| Formula | Space group | Case | Theory | Remark | Result |
|---|---|---|---|---|---|
| Sc5Ta2C6Br | R-3m | - | r2SCAN meta-GGA | - | share of the equilibrium shape on its main form of face 69 %; elongation of the equilibrium shape 1; sphericity of the equilibrium shape 0.60; formation energy of a 5 nm particle -0.780 eV per atom |
| Sc<sub>2</sub>Zr<sub>10</sub>Ga<sub>4</sub>C<sub>7</sub>Br | R-3m | - | r2SCAN meta-GGA | - | share of the equilibrium shape on its main form of face 68 %; elongation of the equilibrium shape 1; sphericity of the equilibrium shape 0.64; formation energy of a 5 nm particle -0.771 eV per atom |
| Sc<sub>3</sub>Sb<sub>2</sub>Se | Immm | - | r2SCAN+rVV10 | 100% if the elements aren't told apart | share of the equilibrium shape on its main form of face 67 % |
| Hg<sub>15</sub>Se<sub>2</sub> | P-3m1 | - | r2SCAN+rVV10 | with most of the surface rearranged | share of the equilibrium shape on its main form of face 40 %; flatness of the equilibrium shape 1; elongation of the equilibrium shape 1.2; sphericity of the equilibrium shape 0.94; formation energy of a 5 nm particle 0.080 eV per atom |
| Pd6Te | R-3m | - | r2SCAN meta-GGA | 37% if the elements aren't told apart | share of the equilibrium shape on its main form of face 24 % |
| BiAs3O6 | Pc | - | r2SCAN meta-GGA | - | share of the equilibrium shape on its main form of face 80 % |
| KLi<sub>3</sub>Mg<sub>4</sub>V<sub>4</sub>Si<sub>16</sub>O<sub>48</sub> | P-1 | - | r2SCAN meta-GGA | - | share of the equilibrium shape on its main form of face 89 % |
| CsBa<sub>6</sub>Ru<sub>3</sub>Os<sub>2</sub>O<sub>18</sub> | P-3m1 | face: (0 0 1) | DFT (PBEsol) | - | share of the equilibrium shape on its main form of face 58 %; elongation of the equilibrium shape 1; share of the equilibrium shape on {001} 58 % |
| CsY<sub>3</sub>Hf<sub>2</sub>Zr<sub>2</sub>N<sub>8</sub> | R-3m | - | r2SCAN+rVV10 | - | share of the equilibrium shape on its main form of face 72 %; elongation of the equilibrium shape 1; sphericity of the equilibrium shape 0.59; formation energy of a 5 nm particle -1.735 eV per atom |
| Sn<sub>3</sub>VMo<sub>3</sub>SbO<sub>16</sub> | Pm | - | r2SCAN meta-GGA | - | share of the equilibrium shape on its main form of face 37 % |
| MgAs2O5 | P-1 | - | r2SCAN meta-GGA | with most of the surface rearranged | share of the equilibrium shape on its main form of face 38 %; elongation of the equilibrium shape 1.2; sphericity of the equilibrium shape 0.84; formation energy of a 5 nm particle -1.726 eV per atom |
| VAl4 | C2/m | - | r2SCAN meta-GGA | - | share of the equilibrium shape on its main form of face 46 %; flatness of the equilibrium shape 1.54 |
| RbK₂SnBS₅ | Cm | - | r2SCAN+rVV10 | - | share of the equilibrium shape on its main form of face 23 % |
| KSc<sub>4</sub>Zr<sub>3</sub>N<sub>8</sub> | R-3m | - | r2SCAN meta-GGA | - | share of the equilibrium shape on its main form of face 51 %; elongation of the equilibrium shape 1; sphericity of the equilibrium shape 0.76; formation energy of a 5 nm particle -1.782 eV per atom |
| NaLi6MgV8B18F2 | P3m1 | - | r2SCAN meta-GGA | - | share of the equilibrium shape on its main form of face 77 %; elongation of the equilibrium shape 1 |
| InNbW3Se8 | P63/mmc | face: (0 0 1) | r2SCAN meta-GGA | - | share of the equilibrium shape on its main form of face 85 %; flatness of the equilibrium shape 10.58; elongation of the equilibrium shape 1; share of the equilibrium shape on {0001} 85 % |
| Ni<sub>2</sub>Pt<sub>3</sub> | P-1 | - | r2SCAN meta-GGA | 72% if the elements aren't told apart | share of the equilibrium shape on its main form of face 20 % |
| Sc<sub>4</sub>SnSe<sub>3</sub> | I4/mmm | - | r2SCAN+rVV10 | 98% if the elements aren't told apart | share of the equilibrium shape on its main form of face 67 % |
| Bi<sub>2</sub>Hf<sub>4</sub>N<sub>3</sub> | P-3m1 | - | r2SCAN meta-GGA | - | share of the equilibrium shape on its main form of face 87 %; elongation of the equilibrium shape 1 |
| CsLuSc2Zr2N6 | P-3m1 | - | r2SCAN meta-GGA | - | share of the equilibrium shape on its main form of face 81 %; elongation of the equilibrium shape 1; sphericity of the equilibrium shape 0.47 |
| KSc<sub>2</sub>Hf<sub>5</sub>N<sub>8</sub> | R-3m | - | r2SCAN meta-GGA | - | share of the equilibrium shape on its main form of face 59 %; elongation of the equilibrium shape 1; sphericity of the equilibrium shape 0.71 |
| V<sub>7</sub>Si | I4/mmm | - | r2SCAN meta-GGA | 30% if the elements aren't told apart | share of the equilibrium shape on its main form of face 16 % |
| CsLa<sub>8</sub>AlTi<sub>3</sub>Ta<sub>8</sub>O<sub>40</sub> | P-1 | - | r2SCAN meta-GGA | - | share of the equilibrium shape on its main form of face 82 %; flatness of the equilibrium shape 8.61; elongation of the equilibrium shape 1.05; sphericity of the equilibrium shape 0.47 |
| KHf<sub>3</sub>TaSb<sub>2</sub>S<sub>12</sub> | P2 | - | r2SCAN meta-GGA | - | share of the equilibrium shape on its main form of face 65 % |
| K<sub>2</sub>Ba<sub>5</sub>Nb<sub>8</sub>O<sub>26</sub> | Cm | - | r2SCAN meta-GGA | - | share of the equilibrium shape on its main form of face 57 % |
| Ba3(O2)7 | Amm2 | - | r2SCAN+rVV10 | - | share of the equilibrium shape on its main form of face 58 %; elongation of the equilibrium shape 1.01 |
| AgAl<sub>2</sub>O<sub>4</sub> | P2<sub>1</sub>/m | - | DFT (PBEsol) | - | share of the equilibrium shape on its main form of face 74 %; elongation of the equilibrium shape 1.01 |
| Ba<sub>2</sub>IrO<sub>4</sub> | I4/mmm | - | r2SCAN meta-GGA | - | share of the equilibrium shape on its main form of face 47 %; elongation of the equilibrium shape 1 |
| ZnNi<sub>12</sub>O<sub>6</sub>(OH)<sub>10</sub>F<sub>4</sub> | Cm | - | r2SCAN+U | - | share of the equilibrium shape on its main form of face 34 % |
| KMo<sub>2</sub>O<sub>4</sub> | C2/c | - | r2SCAN meta-GGA | - | share of the equilibrium shape on its main form of face 53 %; sphericity of the equilibrium shape 0.76 |
| RbNa<sub>2</sub>Li<sub>9</sub>Si<sub>12</sub>O<sub>30</sub> | C2/m | face: (0 1 1) | r2SCAN+rVV10 | - | share of the equilibrium shape on its main form of face 64 % |
| RbHf<sub>4</sub>N<sub>5</sub> | R-3m | - | r2SCAN meta-GGA | - | share of the equilibrium shape on its main form of face 67 %; elongation of the equilibrium shape 1; sphericity of the equilibrium shape 0.60 |